Computed values

## hexagonal molybdenum monophosphide
SCAN results
E_f: -0.65 eV per atom

## orthorhombic PdSn (space group Pnma, no. 62)
hybrid DFT (HSE06) results
theoretical band gap: 0.00 eV
lab value: band gap = 0 eV (B31, a metal, no gap)